First-principles data

We ran LAK on r²SCAN geometries on a Ga atom (bonded to 4 O; 3.33 Å from the defect) at interstitial H (charge -1; as a hydroxyl; nearest metals Ga at 2.4 Å, In at 2.5 Å, In at 2.8 Å, In at 3.2 Å and Zn at 3.3 Å) in a-InGaZnO₄ cooled at a rate of 3 × 10¹² K/s (remark: such values missed their lab check; a learned potential made the glass; it may ionize in a larger cell; metals trap two of the electrons, and in HSE06 such forms are almost never as stable as charge +1; includes a lasting rearrangement of the glass) and found that its quadrupole coupling C_Q of ⁷¹Ga is -19.8 MHz.